We ran r2SCAN on cubic SiC (F-43m, #216) (compressive loading in the [110] direction, uniaxial stress state) (remark: past the first instability in r2SCAN) and found that its transverse strain perpendicular to the loading direction and to [001] at 14% compressive strain is -0.9 %, its transverse strain perpendicular to the loading direction and to [001] at 16% compressive strain is -1.0 %, its transverse strain perpendicular to the loading direction and to [001] at 18% compressive strain is -0.6 %, its transverse strain perpendicular to the loading direction and to [001] at 20% compressive strain is 0.4 %, its transverse strain perpendicular to the loading direction and to [001] at 20.8% compressive strain is 1.1 % and its transverse strain perpendicular to the loading direction and to [001] at 22% compressive strain is 2.2 %.
We ran r2SCAN on AlAs (F-43m) (under a constant hydrostatic pressure of 4 GPa, in tension along [100], other stresses relaxed, stress and strain counted from the hydrostatic state) and found that its lateral strain ε_lat normal to the plane containing the load axis and [010] at 15% longitudinal tensile strain is -4.2 %, its lateral strain ε_lat normal to the plane containing the load axis and [010] at 17.5% longitudinal tensile strain is -4.6 %, its lateral strain ε_lat normal to the plane containing the load axis and [010] at 20% longitudinal tensile strain is -5.0 %, its lateral strain ε_lat normal to the plane containing the load axis and [010] at 22.5% longitudinal tensile strain is -5.4 % and its lateral strain ε_lat normal to the plane containing the load axis and [010] at 25% longitudinal tensile strain is -5.6 %.
We ran r2SCAN on ordered Y-for-In substitution (1 per 8 In sites) in InP (F-43m, #216) (In7YP8 (F-43m), uncharged cell, stretched in the [111] direction with all other strains free to relax) and found that its [1-10] lateral strain at a longitudinal tensile strain of 1% is -0.3 %, its [1-10] lateral strain at a longitudinal tensile strain of 2.5% is -0.7 %, its [1-10] lateral strain at a longitudinal tensile strain of 5% is -1.3 %, its [1-10] lateral strain at a longitudinal tensile strain of 7.5% is -1.8 %, its [1-10] lateral strain at a longitudinal tensile strain of 10% is -2.2 % and its [1-10] lateral strain at a longitudinal tensile strain of 12.5% is -2.6 %.
When cubic Pd (Fm-3m, #225) ([111] tensile deformation with full transverse and shear relaxation) is calculated with r2SCAN (remark: a lower, probably false magnetic state was set aside; past the first instability in r2SCAN), the lateral strain ε_lat normal to the plane containing the load axis and [1-10] at 22.5% longitudinal tensile strain is -3.8 %, the lateral strain ε_lat normal to the plane containing the load axis and [1-10] at 25% longitudinal tensile strain is -4.0 %, the lateral strain ε_lat normal to the plane containing the load axis and [1-10] at 27.5% longitudinal tensile strain is -4.1 %, the lateral strain ε_lat normal to the plane containing the load axis and [1-10] at 30% longitudinal tensile strain is -4.2 %, the lateral strain ε_lat normal to the plane containing the load axis and [1-10] at 32.5% longitudinal tensile strain is -4.3 % and the lateral strain ε_lat normal to the plane containing the load axis and [1-10] at 35% longitudinal tensile strain is -4.4 %.
When cubic CuI (F-43m, #216) ([100] tensile deformation with full transverse and shear relaxation) is calculated with r2SCAN, the lateral strain ε_lat normal to the plane containing the load axis and [010] at 15% longitudinal tensile strain is -5.2 %, the lateral strain ε_lat normal to the plane containing the load axis and [010] at 17.5% longitudinal tensile strain is -5.8 %, the lateral strain ε_lat normal to the plane containing the load axis and [010] at 20% longitudinal tensile strain is -6.4 %, the lateral strain ε_lat normal to the plane containing the load axis and [010] at 22.5% longitudinal tensile strain is -7.0 %, the lateral strain ε_lat normal to the plane containing the load axis and [010] at 25% longitudinal tensile strain is -7.5 % and the lateral strain ε_lat normal to the plane containing the load axis and [010] at 27.5% longitudinal tensile strain is -8.0 %.
When GaSb (F-43m) (under a constant hydrostatic tension of 2 GPa, in tension along [100], other stresses relaxed, stress and strain counted from the hydrostatic state) is calculated with r2SCAN, the lateral strain ε_lat normal to the plane containing the load axis and [010] at 15% longitudinal tensile strain is -2.6 %, the lateral strain ε_lat normal to the plane containing the load axis and [010] at 17.5% longitudinal tensile strain is -2.8 %, the lateral strain ε_lat normal to the plane containing the load axis and [010] at 20% longitudinal tensile strain is -3.0 %, the lateral strain ε_lat normal to the plane containing the load axis and [010] at 22.5% longitudinal tensile strain is -3.3 %, the lateral strain ε_lat normal to the plane containing the load axis and [010] at 25% longitudinal tensile strain is -3.6 % and the lateral strain ε_lat normal to the plane containing the load axis and [010] at 27.5% longitudinal tensile strain is -3.9 %.
We ran r2SCAN on cubic LiF (Fm-3m, #225) ([111] tensile deformation with full transverse and shear relaxation) (remark: past the first instability in r2SCAN) and found that its [1-10] lateral strain at a longitudinal tensile strain of 32.5% is 0.8 %, its [1-10] lateral strain at a longitudinal tensile strain of 35% is 1.2 %, its [1-10] lateral strain at a longitudinal tensile strain of 37.5% is 1.7 %, its [1-10] lateral strain at a longitudinal tensile strain of 40% is 2.2 %, its [1-10] lateral strain at a longitudinal tensile strain of 42.5% is 2.6 % and its [1-10] lateral strain at a longitudinal tensile strain of 45% is 3.3 %.
When cubic CoAl (Pm-3m, #221) ([110] tensile deformation with full transverse and shear relaxation) is calculated with r2SCAN (remark: run without spin, though a magnetic state lies lower at the highest stress; past the first instability in r2SCAN), the [001] lateral strain at a longitudinal tensile strain of 12.5% is -2.4 %, the [001] lateral strain at a longitudinal tensile strain of 15% is -2.7 %, the [001] lateral strain at a longitudinal tensile strain of 17.5% is -2.9 %, the [001] lateral strain at a longitudinal tensile strain of 20% is -3.1 %, the [001] lateral strain at a longitudinal tensile strain of 22.5% is -3.2 % and the [001] lateral strain at a longitudinal tensile strain of 25% is -3.4 %.
We ran r2SCAN on ordered Ta-for-Ru substitution (1 per 16 Ru sites) in Ru (P6_3/mmc, #194) (Ru15Ta (P-6m2), uncharged cell, stretched in the [0001] direction with all other strains free to relax) (remark: run without spin, though a magnetic state lies lower at the highest stress) and found that its lateral strain ε_lat normal to the plane containing the load axis and [2-1-10] at 1% longitudinal tensile strain is -0.2 %, its lateral strain ε_lat normal to the plane containing the load axis and [2-1-10] at 2.5% longitudinal tensile strain is -0.6 %, its lateral strain ε_lat normal to the plane containing the load axis and [2-1-10] at 5% longitudinal tensile strain is -1.0 %, its lateral strain ε_lat normal to the plane containing the load axis and [2-1-10] at 7.5% longitudinal tensile strain is -1.4 %, its lateral strain ε_lat normal to the plane containing the load axis and [2-1-10] at 8.8% longitudinal tensile strain is -1.6 % and its lateral strain ε_lat normal to the plane containing the load axis and [2-1-10] at 10% longitudinal tensile strain is -1.8 %.
When cubic BAs (F-43m, #216) (constant hydrostatic P = 4 GPa, tension ∥ [111], other σ_ij relaxed, σ and ε referenced to the state under P alone) is calculated with r2SCAN, the [1-10] lateral strain at a longitudinal tensile strain of 1% is -0.1 %, the [1-10] lateral strain at a longitudinal tensile strain of 2.5% is -0.3 %, the [1-10] lateral strain at a longitudinal tensile strain of 5% is -0.4 %, the [1-10] lateral strain at a longitudinal tensile strain of 7.5% is -0.6 %, the [1-10] lateral strain at a longitudinal tensile strain of 10% is -0.7 % and the [1-10] lateral strain at a longitudinal tensile strain of 12.5% is -0.8 %.
When trigonal Pd2Al3 (P-3m1, #164) (D5₁₃, tension along [2-1-10] with the transverse and shear stresses relaxed to zero) is calculated with r2SCAN, the lateral strain ε_lat normal to the plane containing the load axis and [01-10] at 1% longitudinal tensile strain is -0.2 %, the lateral strain ε_lat normal to the plane containing the load axis and [01-10] at 2.5% longitudinal tensile strain is -0.5 %, the lateral strain ε_lat normal to the plane containing the load axis and [01-10] at 5% longitudinal tensile strain is -1.0 %, the lateral strain ε_lat normal to the plane containing the load axis and [01-10] at 7.5% longitudinal tensile strain is -1.3 %, the lateral strain ε_lat normal to the plane containing the load axis and [01-10] at 10% longitudinal tensile strain is -1.6 % and the lateral strain ε_lat normal to the plane containing the load axis and [01-10] at 12.5% longitudinal tensile strain is -1.9 %.
When cubic PtAl2 (Fm-3m, #225) (CaF2-type, tensile loading along [111] at a fixed hydrostatic tensile stress of 2 GPa, remaining stresses relaxed, σ and ε referenced to the hydrostatic state) is calculated with r2SCAN (remark: past the first instability in r2SCAN), the lateral strain ε_lat normal to the plane containing the load axis and [1-10] at 17.5% longitudinal tensile strain is -5.8 %, the lateral strain ε_lat normal to the plane containing the load axis and [1-10] at 20% longitudinal tensile strain is -6.5 %, the lateral strain ε_lat normal to the plane containing the load axis and [1-10] at 22.5% longitudinal tensile strain is -7.2 %, the lateral strain ε_lat normal to the plane containing the load axis and [1-10] at 25% longitudinal tensile strain is -7.6 %, the lateral strain ε_lat normal to the plane containing the load axis and [1-10] at 27.5% longitudinal tensile strain is -8.0 % and the lateral strain ε_lat normal to the plane containing the load axis and [1-10] at 30% longitudinal tensile strain is -8.2 %.
We ran r2SCAN on cubic ZnS (F-43m, #216) ([100] tensile deformation with full transverse and shear relaxation) and found that its [010] lateral strain at a longitudinal tensile strain of 30% is -7.2 %.
We ran r2SCAN on W (Pm-3n) (A15 structure, in tension along [111], other stresses relaxed) and found that its lateral strain ε_lat normal to the plane containing the load axis and [1-10] at 1% longitudinal tensile strain is -0.3 %, its lateral strain ε_lat normal to the plane containing the load axis and [1-10] at 2.5% longitudinal tensile strain is -0.8 %, its lateral strain ε_lat normal to the plane containing the load axis and [1-10] at 5% longitudinal tensile strain is -1.6 %, its lateral strain ε_lat normal to the plane containing the load axis and [1-10] at 7.5% longitudinal tensile strain is -2.4 %, its lateral strain ε_lat normal to the plane containing the load axis and [1-10] at 10% longitudinal tensile strain is -3.1 % and its lateral strain ε_lat normal to the plane containing the load axis and [1-10] at 12.5% longitudinal tensile strain is -3.8 %.
When cubic Mo3Si (Pm-3n, #223) (Cr3Si-type phase, stretched in the [100] direction under uniaxial stress conditions) is calculated with r2SCAN (remark: past the first instability in r2SCAN), the lateral strain ε_lat normal to the plane containing the load axis and [010] at 35% longitudinal tensile strain is -5.5 % and the lateral strain ε_lat normal to the plane containing the load axis and [010] at 37.5% longitudinal tensile strain is -5.7 %.
We ran r2SCAN on ordered S-for-Si substitution (1 per 16 Si sites) in Si (Fd-3m, #227) (Si15S (R3m), uncharged cell, stretched in the [111] direction with all other strains free to relax) (remark: the cell distorts with no load, and only one orientation of that was followed; a metastable form, as the cell has a lower one with no load) and found that its [1-10] lateral strain at a longitudinal tensile strain of 15% is -2.0 %, its [1-10] lateral strain at a longitudinal tensile strain of 16.5% is -2.0 %, its [1-10] lateral strain at a longitudinal tensile strain of 17.5% is -2.1 %, its [1-10] lateral strain at a longitudinal tensile strain of 18.8% is -2.0 % and its [1-10] lateral strain at a longitudinal tensile strain of 20% is -2.0 %.
We ran r2SCAN on cubic BeTe (F-43m, #216) ([110] tensile deformation with full transverse and shear relaxation) and found that its lateral strain ε_lat normal to the plane containing the load axis and [001] at 1% longitudinal tensile strain is 0.0 %, its lateral strain ε_lat normal to the plane containing the load axis and [001] at 2.5% longitudinal tensile strain is -0.1 %, its lateral strain ε_lat normal to the plane containing the load axis and [001] at 5% longitudinal tensile strain is -0.1 %, its lateral strain ε_lat normal to the plane containing the load axis and [001] at 7.5% longitudinal tensile strain is -0.2 %, its lateral strain ε_lat normal to the plane containing the load axis and [001] at 10% longitudinal tensile strain is -0.2 % and its lateral strain ε_lat normal to the plane containing the load axis and [001] at 12.5% longitudinal tensile strain is -0.2 %.
When RuSi (Pm-3m) (in tension along [221], other stresses relaxed) is calculated with r2SCAN (remark: past the first instability in r2SCAN), the lateral strain ε_lat normal to the plane containing the load axis and [1-10] at 7.5% longitudinal tensile strain is -1.6 %, the lateral strain ε_lat normal to the plane containing the load axis and [1-10] at 10% longitudinal tensile strain is -2.1 %, the lateral strain ε_lat normal to the plane containing the load axis and [1-10] at 12.5% longitudinal tensile strain is -2.6 %, the lateral strain ε_lat normal to the plane containing the load axis and [1-10] at 15% longitudinal tensile strain is -3.3 %, the lateral strain ε_lat normal to the plane containing the load axis and [1-10] at 17.5% longitudinal tensile strain is -3.8 % and the lateral strain ε_lat normal to the plane containing the load axis and [1-10] at 20% longitudinal tensile strain is -4.4 %.
When V (Im-3m) (in tension along [100], other stresses relaxed) is calculated with r2SCAN (remark: past the first instability in r2SCAN), the lateral strain ε_lat normal to the plane containing the load axis and [010] at 7.5% longitudinal tensile strain is -2.4 %, the lateral strain ε_lat normal to the plane containing the load axis and [010] at 10% longitudinal tensile strain is -3.1 %, the lateral strain ε_lat normal to the plane containing the load axis and [010] at 12.5% longitudinal tensile strain is -3.8 %, the lateral strain ε_lat normal to the plane containing the load axis and [010] at 15% longitudinal tensile strain is -4.5 %, the lateral strain ε_lat normal to the plane containing the load axis and [010] at 17.5% longitudinal tensile strain is -5.2 % and the lateral strain ε_lat normal to the plane containing the load axis and [010] at 18.8% longitudinal tensile strain is -5.6 %.
When an ordered alloy with Cr on 1 of 16 Cu sites in Cu (Fm-3m) (neutral Cu15Cr cell of symmetry Im-3m, in tension along [110], other stresses relaxed) is calculated with r2SCAN, the lateral strain ε_lat normal to the plane containing the load axis and [001] at 1% longitudinal tensile strain is 0.2 %, the lateral strain ε_lat normal to the plane containing the load axis and [001] at 2.5% longitudinal tensile strain is 0.4 %, the lateral strain ε_lat normal to the plane containing the load axis and [001] at 5% longitudinal tensile strain is 1.0 %, the lateral strain ε_lat normal to the plane containing the load axis and [001] at 6.2% longitudinal tensile strain is 1.4 %, the lateral strain ε_lat normal to the plane containing the load axis and [001] at 7.5% longitudinal tensile strain is 1.8 % and the lateral strain ε_lat normal to the plane containing the load axis and [001] at 8.1% longitudinal tensile strain is 2.0 %.
We ran r2SCAN on tetragonal SnO2 (P4_2/mnm, #136) (rutile-type structure, uniaxial tension along [001], other stresses relaxed) and found that its [100] lateral strain at a longitudinal tensile strain of 1% is -0.3 %, its [100] lateral strain at a longitudinal tensile strain of 2.5% is -0.9 %, its [100] lateral strain at a longitudinal tensile strain of 5% is -1.7 %, its [100] lateral strain at a longitudinal tensile strain of 7.5% is -2.5 %, its [100] lateral strain at a longitudinal tensile strain of 10% is -3.2 % and its [100] lateral strain at a longitudinal tensile strain of 12.5% is -4.0 %.
When VSi2 (P6222) (C40 structure, in tension along [10-10], other stresses relaxed) is calculated with r2SCAN, the lateral strain ε_lat normal to the plane containing the load axis and [-12-10] at 15% longitudinal tensile strain is -2.2 %, the lateral strain ε_lat normal to the plane containing the load axis and [-12-10] at 17.5% longitudinal tensile strain is -2.8 % and the lateral strain ε_lat normal to the plane containing the load axis and [-12-10] at 20% longitudinal tensile strain is -3.5 %.
When ordered Si-for-Ga substitution (1 per 8 Ga sites) in GaN (P6_3mc, #186) (wurtzite, charge-neutral Ga7SiN8 supercell, space group P3m1, uniaxial tension along [0001], other stress components relaxed) is calculated with r2SCAN, the [2-1-10] lateral strain at a longitudinal tensile strain of 1% is -0.2 %, the [2-1-10] lateral strain at a longitudinal tensile strain of 2.5% is -0.6 %, the [2-1-10] lateral strain at a longitudinal tensile strain of 5% is -1.1 %, the [2-1-10] lateral strain at a longitudinal tensile strain of 7.5% is -1.5 %, the [2-1-10] lateral strain at a longitudinal tensile strain of 10% is -1.8 % and the [2-1-10] lateral strain at a longitudinal tensile strain of 11.9% is -2.0 %.
We ran r2SCAN on cubic CuPd (Pm-3m, #221) ([100] tensile deformation with full transverse and shear relaxation) (remark: past the first instability in r2SCAN) and found that its [010] lateral strain at a longitudinal tensile strain of 7.5% is -3.3 %, its [010] lateral strain at a longitudinal tensile strain of 8.8% is -3.9 % and its [010] lateral strain at a longitudinal tensile strain of 10% is -4.4 %.